According to DFT-PBE, β-molybdenum digermanide (biaxially strained by +1% in the (001) plane, cell otherwise fixed) has a density of states within about 0.2 eV of the Fermi energy of 0.270 states/eV per atom, an avg. Fermi velocity vF of 3.845 10⁵ m/s, a total energy per atom referenced to zero strain of 3.714 meV/atom and a mean in-plane stress σ∥ (positive = tensile) of 3.675 GPa.

According to AM05, CuO (P42/mmc) (-1% uniaxial strain along [110]) has a density of states within about 0.2 eV of the Fermi energy of 0.549 states/eV per atom, an avg. Fermi velocity vF of 3.026 10⁵ m/s, a total energy per atom referenced to zero strain of 0.009 meV/atom and a uniaxial stress (+ tensile, − compressive) of -0.070 GPa.

According to DFT-r2SCAN, TiWC (P3m1, No. 156) (under 2.5 GPa pressure) has a density of states within about 0.2 eV of the Fermi energy of 0.238 states/eV per atom and an avg. Fermi velocity vF of 2.349 10⁵ m/s.

At the RPBE level, B2 TmMg shows a density of states within about 0.2 eV of the Fermi energy of 3.982 states/eV per atom, an avg. Fermi velocity vF of 0.928 10⁵ m/s, a spin polarisation near the Fermi level of -76.48 % and a maximum local spin moment of 1.570 μB.